| Compound | Case | Functional | Remark | Result |
|---|---|---|---|---|
| gas-phase reaction Ca(acnac)2 → Ca(acnac) + acnac | acnac: 4-methylamino-3-penten-2-onato | CCSD(T)//PBE0-D3(BJ) | not checked against measurements | bond dissociation enthalpy at 298 K 470.7 kJ/mol |
| otherwise hydrogen-covered germanium (110) surface | reaction SiH2Cl* + H* → SiH2* + HCl(g) (elimination from an adsorbed fragment; the group's Cl leaves with the other site's H) at two bonded surface atoms (Ge-SiH2Cl and Ge-H), 1.36 nm² supercell | rev-vdW-DF2//r²SCAN+rVV10 | not checked against measurements; other bonds change too | reaction energy (to the separated products) 1.97 eV; reaction energy (to the adsorbed products, before desorption) 1.71 eV; desorption energy of the gaseous product 0.25 eV |
| gas-phase reaction AlH2(OMe) → AlH(OMe) + H | - | a collision-limit estimate on ωB97M-V//PBE0-D3(BJ) | not checked against measurements | log10 of an upper bound on the high-pressure rate constant in s⁻¹ (200 °C) -23.0; log10 of an upper bound on the high-pressure rate constant in s⁻¹ (300 °C) -16.1; log10 of an upper bound on the high-pressure rate constant in s⁻¹ (400 °C) -11.2 |
| bare Ru(0001) | reaction [C4H9S]* + Ta(NMe2)5 → NMe2* + [C4H9S]Ta(NMe2)4 (Ta(NMe2)5 = pentakis(dimethylamido)tantalum) at a full inhibitor layer of butanethiol (bound by BuSH → C4H9S* + ½ H2; 5.7 per nm²), 1.57 nm² cell, gas at 10 Pa | transition-state theory on r²SCAN+rVV10 | not checked against measurements; a surface atom is drawn up, over an unknown barrier; an inhibitor lifts off the surface, over an unknown barrier; from a constrained structure, not a true saddle; the final products' energy is unknown; with estimated vibrations | log10 of the net rate per site in s⁻¹, ignoring competing reactions (150 °C) -95.7; log10 of the net rate per site in s⁻¹, ignoring competing reactions (250 °C) -78.6; log10 of the net rate per site in s⁻¹, ignoring competing reactions (350 °C) -67.0 |
| Ga-Zn-O in the amorphous phase (Ga:Zn at. ratio 1:1) | Zn atom (neighbours O at 1.95, 2.07, 2.28 and 2.48 Å; H at 1.59 Å; nearest metal Zn at 3.13 Å; 1.59 Å from the defect) at interstitial H (charge -1; as H on metal; nearest metals Zn at 1.6 Å, Ga at 2.6 Å, Zn at 2.6 Å, Zn at 3.0 Å and Ga at 3.1 Å) | LAK on r²SCAN geometries | such values missed their lab check; a learned potential made the glass; usually not the lowest form at this charge | quadrupole coupling C_Q of ⁶⁷Zn 25.0 MHz; field-gradient asymmetry η 0.75 |
| cubic perovskite SrTiO<sub>3</sub> | Si interstitial (Si<sub>i</sub>) | r2SCAN meta-GGA | - | Bader charge of the Si atom (defect charge +4) 3.26 e |
| monoclinic P21/c Hf<sub>0.5</sub>Zr<sub>0.5</sub>O<sub>2</sub> with 6.25% cation-site Ba doping and 3.12% of O sites vacant for charge compensation | fully relaxed, single Hf<sub>15</sub>Zr<sub>15</sub>Ba<sub>2</sub>O<sub>62</sub> SQS | HSE06 hybrid DFT | not checked against measurements | mean optical permittivity 4.35 |
| gas-phase reaction TaF4Br → TaF3Br + F | - | a collision-limit estimate on PBE0-D3(BJ) | not checked against measurements | log10 of an upper bound on the high-pressure rate constant in s⁻¹ (200 °C) -43.1; log10 of an upper bound on the high-pressure rate constant in s⁻¹ (300 °C) -32.5; log10 of an upper bound on the high-pressure rate constant in s⁻¹ (400 °C) -25.0 |